Computed values

At the HSE06 level, Bi3K3Mg2Pb in No. 13 shows a computed least direct gap of 0.69 eV.
At the r2SCAN level, BN3OSi2 in No. 169 shows a net moment of 0.00 μB per atom.
According to r2SCAN+U, BaO20V8 in No. 3 has a largest atomic moment of 0.62 μB, a magnetisation of 0.00 T and a lead of parallel spins over the best other order of -9 meV per magnetic atom.
According to r2SCAN, B19 AuCd in Pmma has a net moment of 0.00 μB per atom.